DFT results

HSE06 run on delafossite YCuO₂ (#166) finished: computed least direct gap = 4.02 eV
HSE06 run on Co2O(SO4) (C2/m) finished: computed least direct gap = 3.67 eV
HSE06 run on Cs1 Hg1 I1 S1 (#11) finished: computed least direct gap = 1.99 eV, computed band gap with spin-orbit coupling = 1.92 eV
HSE06 run on dry ice (carbon dioxide) finished: computed least direct gap = 8.73 eV
r2SCANh run on La2Tc3O9 (P-3c1) finished: computed least direct gap = 2.55 eV, density = 6.60 g/cm³, energy above competing phases = 30 meV/atom
r2SCAN+rVV10 run on Al1 Hf1 In1 O5 (#10) finished: computed least direct gap = 3.95 eV
HSE06 run on In13 P11 S3 (#143) finished: computed least direct gap = 1.67 eV
r2SCAN run on Ba1 Ge1 O6 S1 (#2) finished: computed least direct gap = 3.28 eV
r2SCAN+rVV10 run on ZnCN2 (Cmc21) finished: computed least direct gap = 3.97 eV
r2SCAN+U run on MnRuO4 (I41md) finished: computed least direct gap = 0.47 eV
r2SCAN+rVV10 run on La2 Ni1 S6 Zn1 (#128) finished: computed least direct gap = 0.41 eV
HSE06 run on silver hexafluorotitanate (#136) finished: computed least direct gap = 4.22 eV
HSE06 run on Ba2 Ca1 Mo1 O6 (#225) finished: computed least direct gap = 3.51 eV
r2SCAN+rVV10 run on LaYTiO5 (P21/c) finished: computed least direct gap = 3.04 eV
r2SCAN+rVV10 run on Co2BPSe6 (P-1) finished: computed least direct gap = 0.39 eV
HSE06 run on Cd1 Cs3 N1 O5 (#2) finished: computed least direct gap = 2.33 eV, computed band gap with spin-orbit coupling = 2.33 eV
HSE06 run on Al6 La6 O35 Re4 Sr9 (#71) finished: computed least direct gap = 2.69 eV
r2SCAN+rVV10 run on ordered AlTe₀.₅S₂.₅ (#26) finished: computed least direct gap = 0.86 eV
r2SCAN+rVV10 run on N1 O1 P1 Zr2 (#186) finished: computed least direct gap = 1.05 eV
r2SCAN run on AlRuO3 (P2/c) finished: computed least direct gap = 0.17 eV
HSE06+D3 run on Bi1 Cu1 Ni2 O6 (#65) finished: computed least direct gap = 1.29 eV, density = 7.62 g/cm³
r2SCAN run on Ba3 Mg1 O4 (#63) finished: computed least direct gap = 2.45 eV
HSE06 run on Sc₂CHF (#164) finished: computed least direct gap = 1.96 eV
r2SCAN+rVV10 run on Bi2ZrO5 (P2) finished: computed least direct gap = 2.02 eV
HSE06 run on phosphorus pentabromide (#216) finished: computed least direct gap = 3.04 eV
r2SCAN+U run on Fe2 Mg3 Ni3 O9 (#157) finished: computed least direct gap = 2.33 eV
r2SCAN run on Ga2 Mg1 O6 Ti1 (#33) finished: computed least direct gap = 3.78 eV
HSE06 run on Be1 Cd2 Te3 (#36) finished: computed least direct gap = 2.26 eV, density = 5.64 g/cm³, energy above competing phases = 22 meV/atom
r2SCAN run on Cl1 Cs1 O6 Ru1 (#2) finished: computed least direct gap = 0.51 eV
r2SCAN+U run on Mg1 O4 Sc2 (#2) finished: computed least direct gap = 4.73 eV
r2SCAN+U run on VAsO3 (Pnma) finished: computed least direct gap = 0.70 eV, computed band gap with spin-orbit coupling = 0.69 eV
HSE06 run on Fe1 K3 Mo2 O9 (#63) finished: computed least direct gap = 3.24 eV